According to r²SCAN, FrCsRb₂Pt₂H₄ [#38] has a heat of formation of -0.4 eV atom⁻¹.